rhombohedral ErTaC2 in R-3m; PBEsol; computed electronic band gap 0.00 eV
triclinic ordered Hf0.75Zr0.25O2 in P1; HSEsol; computed direct gap E_g,dir 5.949 eV